First-principles data

a-TiO2 (4.1 OH/nm²), tetrakis(dimethylamido)molybdenum adsorbed, 1.46 nm² cell
functional: transition-state theory on rev-vdW-DF2//r2SCAN+rVV10
remark: not checked against measurements; an electron probably moves on adsorption; one patch of a glass that a learned potential made
Arrhenius activation energy of molecular desorption (250 °C): 1.76 eV
log10 of the rate constant of molecular desorption in s⁻¹ (150 °C): 0.9
log10 of the rate constant of molecular desorption in s⁻¹ (250 °C): 4.9
log10 of the rate constant of molecular desorption in s⁻¹ (350 °C): 7.6
log10 of the rate constant of molecular desorption in s⁻¹ (450 °C): 9.5

wurtzite aluminum nitride, substitutional C on the N site (CN), charge +1, spin 1, about C1 symmetry, nucleus: N with 4 Al at 1.87 to 1.91 Å, 3.09 Å from the atom with the most spin, mean of 3 alike
functional: r2SCAN on HSE06 geometries
quadrupole coupling eQVzz/h of ¹⁴N: 0.46 MHz
net spin on the atom (in its Voronoi cell): 0.069 electrons

α-alumina, vacant O site (VO), net spin 0 μB at charge +2 and 1 μB at charge +1
functional: DD-r2SCAN
remark: such values missed their lab check
vertical emission energy if radiative (electron capture at charge +2): 3.99 eV
vertical photoionization energy (electron release from charge +1): 7.25 eV
vertical emission energy if radiative (hole capture at charge +1): 2.90 eV
vertical photoionization energy (hole release from charge +2): 6.16 eV

ordered Hf0.5Zr0.5O2 in #7, substitutional Cu on the Hf site (CuHf), polar orthorhombic phase, Hf and Zr in alternate (001) planes, charge +1, spin 2, about C1 symmetry, nucleus: O with 1 Cu at 1.94 Å and 2 Zr at 2.04 to 2.16 Å, 1.94 Å from the atom with the most spin
functional: DD-PBE0 on HSE06 geometries
remark: this charge is never the stable one; a lower, rearranged state exists
isotropic ¹⁷O hyperfine coupling a: -13.9 MHz
axial ¹⁷O hyperfine coupling b (A∥ = a + 2b): -10.4 MHz
quadrupole coupling eQVzz/h of ¹⁷O: -5.93 MHz
net spin on the atom (in its Voronoi cell): 0.254 electrons

Pd at the coincidence interface of Cu(111) with N-terminated WC-type TaN(0001), one solute atom per 0.66 nm², matched at 4:3 surface cells, rotated by 30°, TaN strained by -0.6% and -0.6%
functional: PBEsol
remark: the same calculation in r2SCAN missed its lab check; an idealized interface, with no sites tried inside the TaN; the fracture surfaces are metastable
Rice-Wang change in the work of separation per solute atom (negative if embrittling) (solute on the TaN fracture surface): 1.28 eV

Cr adatom on free-standing monolayer 2H-WS2
functional: rev-vdW-DF2
most stable charge with Fermi level in mid gap: 1 e

one W atom on free-standing pristine monolayer 1H-WSe2, at 6% biaxial tension
functional: r2SCAN+rVV10
remark: this method missed its lab check
binding energy (at its deepest site, against the free atom, positive if bound): 6.12 eV
energy relative to the free atom (at the transition state for passing through): -3.03 eV
energy relative to bulk W (at its deepest site): 2.24 eV
energy relative to bulk W (at the transition state for passing through): 5.33 eV

tetragonal (P42/nmc) ZrO2 doped with Ta on 12.5% of the cation sites and charge-compensating vacancies on 3.12% of the cation sites, stress-free, one quasi-random Zr27Ta4O64 cell
functional: r2SCAN
remark: not checked against measurements; the tetragonal cell is distorted, and is tetragonal only on average
shortest edge of the pseudocubic cell: 5.083 Å
middle edge of the pseudocubic cell: 5.091 Å
longest edge of the pseudocubic cell: 5.230 Å

1T-ZrS2 monolayer, free-standing, with adjacent upper-face and lower-face S vacancies at minimum separation and one Ni atom
functional: RPBE on r2SCAN+rVV10 geometries
remark: the same calculation in r2SCAN+rVV10 missed its lab check; the empty opening is metastable
binding energy (at its deepest site, against the free atom, positive if bound): 4.32 eV
energy relative to the free atom (at the transition state for passing through): -2.88 eV
energy relative to an adatom on the pristine sheet (at its deepest site): -0.36 eV
energy relative to an adatom on the pristine sheet (at the transition state for passing through): 1.09 eV

aqueous equilibrium [Ga(H2O)6]³⁺ + C10H12N2O8⁴⁻ ⇌ [Ga(C10H12N2O8)]⁻ + 6 H2O, ligand, in any protonation state: ethylenediaminetetraacetate
functional: ωB97M-V/SMD//B3LYP-D4 with 12 explicit outer waters
remark: this method missed its lab check; the method's mean absolute error on like measurements is 1.8 log units; a structure keeps a stray imaginary mode
log10 of the binding constant at 25 °C: 37.8
standard Gibbs energy of reaction at 25 °C: -215.8 kJ/mol

clean InP(110), reaction Zn (adatom) + In (top layer) → Zn (top layer) + In (adatom) (an adatom's exchange into the top layer), 1.47 nm² cell
functional: r2SCAN+rVV10
Bader charge of the reacting Zn atom at the transition state: 0.54 e
Bader charge of the reacting In atom at the transition state: 0.53 e

gas-phase reaction MnCp2 + H2O → MnCp(OH) + CpH
functional: r2SCAN-D4//PBE0-D3(BJ)
remark: not checked against measurements; a ground state's spin is unsure
reaction enthalpy at 298 K: 30.0 kJ/mol

the reaction HCOOH* → CHOH* + O* on Cu(111)
functional: rev-vdW-DF2
remark: not checked against measurements
reaction energy (each species adsorbed separately): 1.61 eV

one CO2 molecule on free-standing pristine hexagonal bilayer SiO2
functional: transition-state theory on RPBE-D3(0) on r2SCAN+rVV10 geometries
remark: not checked against measurements; rough, by a factor of ten or more; no tunnelling
log10 of the rate of crossing the barrier through the sheet in s⁻¹ (per opening, from the gas at 1 bar, 25 °C): -12.5
log10 of the rate of crossing the barrier through the sheet in s⁻¹ (per opening, from the gas at 1 bar, 400 °C): -3.0

ruthenium aluminide (RuAl) in #221, fluorine trapped by the aluminum vacancy, F next to 2 Al and 2 Ru, one Ru atom moved from its own site to a site of Al, including the vacancy's formation, F taken from HF with release of H2, removed Al referred to the pure element
functional: PBEsol on rescaled r2SCAN geometries
remark: not checked against measurements
solution energy (without zero-point energy): 4.61 eV
solution energy (with zero-point energy from r2SCAN): 4.53 eV

low-density a-InGaZnO4 (ρ = 4.75 g/cm³), O atom (neighbours Ga at 1.86 Å (which has 4 O), In at 2.10 Å (3 O), In at 2.19 Å (6 O); 2.96 Å from the defect) at an O vacancy holding one H (charge 0; as H on metal; the missing O was bonded to 2 In and 1 Zn; nearest metals Zn at 1.7 Å, In at 2.3 Å, In at 2.4 Å, Ga at 3.2 Å and Ga at 3.7 Å)
functional: r2SCAN
remark: a learned potential made the glass; this form is never the stable one in HSE06
net s spin on the atom (in its PAW sphere): 0.009 electrons
net p spin on the atom (in its PAW sphere): 0.047 electrons

one H2O molecule on free-standing monolayer h-BN with a ten-atom hole (two fused rings) whose 8 rim atoms each carry one H, the relaxed defect's two sides differ, and one is called the upper, dissociated
functional: HSE06-D3(BJ) on r2SCAN+rVV10 geometries
remark: bonds of the sheet break open; the molecule pulls one of the sheet's atoms from its place; H2 comes free of the sheet; one such state, which may not be the lowest
theoretical gap between the filled and empty levels at Γ (in a periodic sheet of 94 atoms): 5.69 eV

dissociation of adsorbed ZnI2 into adsorbed ZnI and I on Mo(110)
functional: harmonic transition-state theory on r2SCAN+rVV10//rev-vdW-DF2
remark: the same calculation in rev-vdW-DF2 missed its lab check on barriers; a bond is so stretched that an adsorbate may be little more than its pieces; the barrier may be far too high, as the path may not begin at the reactant's lowest pose; the path may not begin at the reactant's pose; no saddle, as the path falls straight to the products
log10 of the forward rate constant in s⁻¹ (200 °C): 4.4
log10 of the forward rate constant in s⁻¹ (300 °C): 5.8
log10 of the forward rate constant in s⁻¹ (400 °C): 6.7
log10 of the backward rate constant in s⁻¹ (300 °C, per site at unit coverages): 2.2

IrGe in #62, r2SCAN structure, axes b < a < c
functional: HSE06 + Boltzmann transport with a constant relaxation time
remark: the same calculation in r2SCAN missed its lab check on Hall coefficients for a constant mean free path; so anisotropic that a polycrystal's value can lie far from the mean
ordinary weak-field Hall coefficient at 295 K (negative if electron-like) (field along a): 0.997 ×10⁻¹⁰ m³/C
ordinary weak-field Hall coefficient at 295 K (negative if electron-like) (field along b): 0.640 ×10⁻¹⁰ m³/C
ordinary weak-field Hall coefficient at 295 K (negative if electron-like) (field along c): 1.56 ×10⁻¹⁰ m³/C
ordinary weak-field Hall coefficient at 295 K (negative if electron-like) (averaged over directions): 1.07 ×10⁻¹⁰ m³/C

Si0.5Ge0.5(100)-(2×1) with one Cl per dimer atom, etch step (*Ge)(*GeCl)(*Si)SiCl → the surface without it + SiCl2(g) (SiCl2 leaving, with its neighbour's Cl), 1.22 nm² cell
functional: rev-vdW-DF2//r2SCAN+rVV10
remark: not checked against measurements; one random arrangement of the alloy
reaction energy (to the separated products, at the best site found): 3.58 eV

Ca2MgPd2 in Immm, (010) top surface, current in that plane and perpendicular to [100], single crystal with fully diffuse surfaces
functional: r2SCAN + a Boltzmann size-effect model
remark: not checked against measurements; its bulk resistivity comes from a calculation that missed its lab check
square-wire resistivity at 295 K (5 nm wide): 31.0 μΩ cm
square-wire resistivity at 295 K (10 nm wide): 20.3 μΩ cm
square-wire resistivity at 295 K (20 nm wide): 14.5 μΩ cm

β-silicon nitride in #176, C-P pair (CN–PSi), charge -1, spin 1/2, on the N site with 3 Si at a mean 1.74 Å, about Cs symmetry, nucleus: C with 1 P at 1.71 Å and 2 Si at 1.78 Å, part of the defect, 1.71 Å from the atom with the most spin
functional: r2SCAN on HSE06 geometries
remark: this charge is never the stable one; in a test radical the isotropic part was over 25% off the all-electron value
isotropic ¹³C hyperfine coupling a: -6.23 MHz
axial ¹³C hyperfine coupling b (A∥ = a + 2b): 1.85 MHz

elementary step CH2C* → CHC* + H* on I-covered Ir(111) with 3.9 preadsorbed I atoms per nm², 1.03 nm² cell
functional: rev-vdW-DF2
remark: this method missed its lab check on clean surfaces' barriers
activation barrier from the adsorbed reactant: 1.53 eV
reverse activation barrier from the separately adsorbed products: 0.64 eV
energy of the transition state less that on the clean surface, both relative to the gas: 0.51 eV

2H-MoS2 (P63/mmc) with Nb on 4.17% of the Mo sites (7.7×10²⁰ cm⁻³), bulk layered crystal, periodic array of neutral dopants, at the undoped r2SCAN+rVV10 lattice, no spin-orbit coupling
functional: TASK on r2SCAN+rVV10 geometries
remark: the same calculation in HSE06 missed its lab check; the band edge that is followed isn't the host's outermost in this method
theoretical change in the band gap (undoped host with as many holes in jellium): 0.007 eV

short-circuited TiN(111)/Hf0.5Zr0.5O2(001)/TiN(111) capacitor with a polar Pca2_1 film and Ti-terminated electrodes, 8 cation planes thick, ordered alloy, rock-salt TiN strained to fit the film, abrupt single-domain model, polarization counted from cubic fluorite, with 1/2 F added for each outermost cation at its top interface, polarized toward the top interface, at the interface that the polarization points toward
functional: r2SCAN+rVV10
remark: not checked against measurements; the film reconstructed here
distance from the film's outermost cations to the electrode's first plane: 2.65 Å
buckling of the electrode's first plane: 0.25 Å
Bader charge of the nearer half of the electrode: 6.78 e/nm²
mean Bader charge of the film's outermost F: -0.82 e
mean Bader charge of the film's outermost O: -1.41 e
greatest height of the film's F beyond its outermost cations: 1.46 Å

pristine ruthenium (0001) substrate, O atom (bonded to H and C, and to Ru of the surface; donating an H bond to O) of intact adsorbed acetylacetone (enol), coverage 0.99 per nm²
functional: RPBE ΔSCF on r2SCAN+rVV10 geometries
remark: its lab check passed, but had no case like this
core-level O 1s binding energy (from the Fermi level, calibrated to one measured line): 532.62 eV

unpassivated a-HfO2 slab without adsorbates, reaction MoCl5 → MoCl4* + Cl* at a full inhibitor layer of aniline (bound by aniline → C6H6N* + H*; 1.7 per nm²), less one molecule per cell,, 1.19 nm² cell, gas at 10 Pa
functional: transition-state theory on optB88-vdW//r2SCAN+rVV10
remark: not checked against measurements; its electronic state is in doubt; one patch of a glass that a learned potential made; the reference layer relaxed to a lower form; with estimated vibrations
log10 of the rate constant of the reaction from the adsorbed state in s⁻¹ (400 °C): 9.1

free-standing wz-GaN(0001) (bulk space group P6_3mc, thickness of 4 cation layers), 2×2 cell, with 1 × (N³⁻ added on the positive face and N³⁻ taken off on the negative face) per 35 Å² cell
functional: LDA on r2SCAN+rVV10 geometries
remark: not checked against measurements; unsure, as the film's gap is nearly or fully closed in r2SCAN+rVV10; rough, as the bare film leaves this phase
energy change from the bare film (per pair of charges put on the faces, negative if favorable): 2.022 eV

aqueous species Al(HCO3)(OH)(H2O)4⁺, octahedral, singlet, ligand bound by 1 O, protonated at O; ligand, in any protonation state: carbonate
functional: ωB97M-V/SMD//B3LYP-D4 with no outer waters
Wiberg bond order from Al to the ligand's O: 0.42
Wiberg bond order from Al to hydroxide: 0.59
lowest Wiberg bond order from Al to water: 0.33
highest Wiberg bond order from Al to water: 0.35

(100) silicon with a 2×1 dimer reconstruction and every dimer atom singly H-terminated, etch step (*Si)2(*SiH)Si(NH2) + HF(g) → (*Si)2SiF(NH2) + *SiH2 (HF breaking the Si-Si dimer bond), 1.18 nm² cell
functional: r2SCAN+rVV10
change in the cell's outward dipole (at the transition state, from the surface before the step): -0.15 e Å
Hirshfeld charge of the reacting F atom (at the transition state): -0.17 e
Hirshfeld charge of the reacting H atom (at the transition state): 0.04 e
change in the cell's outward dipole (with the products adsorbed, from the surface before the step): -0.11 e Å

free-standing ZrO2 slab (parent phase: tetragonal P42/nmc, orientation: (101), cation layers: 8), indexed on a 3.6 × 3.6 × 5.2 Å cell, with 4 × (O replaced by 2 F) on each face per 45 Å² cell
functional: r2SCAN+rVV10
remark: not checked against measurements; it may have no barrier to the lower form; only metastable
change from the bulk in the spacing between cation layers 1 and 2 (counted from the face with the higher vacuum level): 4.5 %
change from the bulk in the spacing between cation layers 2 and 3 (counted from the face with the higher vacuum level): 0.8 %
change from the bulk in the spacing between cation layers 3 and 4 (counted from the face with the higher vacuum level): 0.2 %
change from the bulk in the spacing between cation layers 4 and 5 (counted from the face with the higher vacuum level): 0.1 %
change from the bulk in the spacing between cation layers 5 and 6 (counted from the face with the higher vacuum level): 0.5 %
change from the bulk in the spacing between cation layers 6 and 7 (counted from the face with the higher vacuum level): 1.0 %

gaseous MoSCl4, name: tetrachlorosulfidomolybdenum
functional: ωB97M-V//ωB97X-D3(BJ)
Mo 4d share of the extra electron's orbital in the relaxed anion: 68 %
Cl 3p share of the extra electron's orbital in the relaxed anion: 29 %
root-mean-square radius of the extra electron's orbital in the relaxed anion: 1.6 Å